Computed values

1. Al1 B3 N4, freestanding sheet: PET-OMat-S (machine-learned potential) average in-plane Young's modulus of the sheet 180.0 N/m
2. In4Te2SeS, sheet: PET-OMAD-S (machine-learned potential) average in-plane Young's modulus of the sheet 40.76 N/m
3. Ga2TeSe, sheet: PBE average in-plane Young's modulus of the sheet 58.39 N/m
4. Hf2 S2 Se4 Zr1, freestanding sheet: PBEsol average in-plane Young's modulus of the sheet 70.60 N/m